{"formula": "V3RuRh2", "sg": "Cmmm, No. 65", "xc": "r2SCAN", "plasma frequency ωp [eV]": 3.64, "root-mean-square Fermi velocity [×10⁵ m/s]": 2.81, "λ × ρ0 [×10⁻¹⁶ Ω m²]": 11.9, "plasma frequency along the direction where it is lowest [eV]": 3.09, "plasma frequency along the direction where it is highest [eV]": 4.40, "product of resistivity and electron mean free path along the most favourable axis [×10⁻¹⁶ Ω m²]": 7.99}
{"formula": "Ti2MnNiRh2Al2", "sg": "P-4m2", "xc": "r2SCAN", "minimum Ti–Mn interatomic distance [Å]": 2.55, "minimum Ti–Rh interatomic distance [Å]": 2.55, "minimum Mn–Al interatomic distance [Å]": 2.58, "minimum Rh–Al interatomic distance [Å]": 2.58, "minimum Ni–Al interatomic distance [Å]": 2.59}
{"formula": "CoRh2IrO8", "sg": "P2/m", "xc": "r2SCAN+U", "rhodium site moment [μ_B]": 0.21, "iridium site moment [μ_B]": -0.19}
{"formula": "Ba2RhPd3Sb4", "sg": "P-4m2, No. 115", "xc": "r2SCAN", "minimum Pd–Sb interatomic distance [Å]": 2.69, "minimum Rh–Sb interatomic distance [Å]": 2.69, "minimum Ba–Rh interatomic distance [Å]": 3.56}
{"formula": "AgIn5Ga2", "sg": "Cmcm, No. 63", "xc": "r2SCAN", "number of 4d electrons per silver atom in filled states": 9.7, "occupied Ag 4d band centre relative to EF [eV]": -5.39, "number of 5s electrons per indium atom in filled states": 1.3, "occupied In 5s band centre relative to EF [eV]": -4.74, "number of 5p electrons per indium atom in filled states": 1.7, "occupied In 5p band centre relative to EF [eV]": -3.54}
{"formula": "KRhF6", "sg": "R-3m", "xc": "r2SCAN", "in-plane electron effective mass m*ab [m0]": 20, "conduction-band effective mass along c [m0]": 28}
{"formula": "Ba3Sr2Ca7", "sg": "P2/m", "xc": "r2SCAN", "average Ba Bader charge [e]": 0.48, "average Sr Bader charge [e]": 0.12}
{"formula": "ZrFe4P12", "sg": "Im-3, No. 204", "xc": "r2SCAN", "bulk modulus B [GPa]": 171}
{"formula": "ScGeO", "sg": "P4/nmm, No. 129", "xc": "r2SCAN", "absolute value of the nuclear quadrupole coupling constant of germanium [MHz]": 50.7, "maximum germanium nuclear quadrupole resonance (NQR) frequency [MHz]": 8.46, "zz component of the O electric-field-gradient tensor in its principal axis system [×10²¹ V/m²]": 0.63, "asymmetry parameter of the electric field gradient at O": 0.00, "absolute value of the nuclear quadrupole coupling constant of oxygen [MHz]": 0.389, "maximum oxygen nuclear quadrupole resonance (NQR) frequency [MHz]": 0.117}
{"formula": "C3H11AlOSi", "sg": "C2/c", "xc": "r2SCAN+rVV10", "zz component of the O electric-field-gradient tensor in its principal axis system [×10²¹ V/m²]": -5.43, "asymmetry parameter of the electric field gradient at O": 0.87, "absolute value of the nuclear quadrupole coupling constant of oxygen [MHz]": 3.36, "maximum oxygen nuclear quadrupole resonance (NQR) frequency [MHz]": 0.909}
{"formula": "iodine dioxide fluoride (IO2F)", "sg": "P212121, No. 19", "xc": "r2SCAN+rVV10", "me* [m0]": 1.30}
{"formula": "V2O3(SO4)2", "sg": "P21/c", "xc": "r2SCAN", "E_form [eV atom⁻¹]": -1.86}
{"formula": "Cs(H3PO4)(H2PO4)", "sg": "P21/c, No. 14", "xc": "r2SCAN", "distance to the convex hull [meV atom⁻¹]": 0.0, "atomization energy per atom [eV atom⁻¹]": 4.42, "mass per unit volume [g cm⁻³]": 2.72}
{"formula": "dithorium triselenide (Th2Se3)", "sg": "Pnma, No. 62", "xc": "r2SCAN+rVV10", "minimum Th–Se interatomic distance [Å]": 2.95}
{"formula": "HfZnGa", "sg": "C2/m, No. 12", "xc": "r2SCAN", "computed VBM–CBM gap [eV]": 0.00}
{"formula": "NbFeIrGa", "sg": "F-43m, No. 216", "xc": "r2SCAN", "ε2 at 3 eV excluding the intraband (Drude) term": 25, "ε2 at 5 eV excluding the intraband (Drude) term": 14}
{"formula": "SrRhPdGe2", "sg": "P4/nmm, No. 129", "xc": "r2SCAN", "450 nm reflectance [%]": 47, "550 nm reflectance [%]": 60, "633 nm reflectance [%]": 60, "650 nm reflectance [%]": 60}
{"formula": "Ba5Ca4Mg2", "sg": "Pbam, No. 55", "xc": "r2SCAN", "E_form [eV atom⁻¹]": 0.00}
{"formula": "Cs3ThU2O9", "sg": "P3m1, No. 156", "xc": "r2SCAN+U", "saturation magnetic polarisation Js [T]": 0.044}
{"formula": "Hf2ZrNi3PdAs4", "sg": "Pm, No. 6", "xc": "r2SCAN", "E_form [eV atom⁻¹]": -0.82}
{"formula": "C12H13NOS", "sg": "P21, No. 4", "xc": "r2SCAN+rVV10", "elastic constant C46 [GPa]": 2.2}
{"formula": "LaPd2Bi2", "sg": "P21/m", "xc": "r2SCAN+rVV10", "average interband ε₂ between 800 and 2500 nm": 32}
{"formula": "AgFeGe2O6", "sg": "C2/c, No. 15", "xc": "r2SCAN+U", "maximum sphere-projected spin moment [μ_B]": 3.98}
{"formula": "BaIr3Si2", "sg": "P6/mmm, No. 191", "xc": "r2SCAN", "plasma frequency ωp [eV]": 5.08, "root-mean-square Fermi velocity [×10⁵ m/s]": 7.44, "λ × ρ0 [×10⁻¹⁶ Ω m²]": 16.1, "plasma frequency along the direction where it is lowest [eV]": 2.92, "plasma frequency along the direction where it is highest [eV]": 7.76, "product of resistivity and electron mean free path along the most favourable axis [×10⁻¹⁶ Ω m²]": 7.76}